First-principles data

YAlGeTe [P-3m1]; DFT-r2SCAN; formation energy -0.84 eV/atom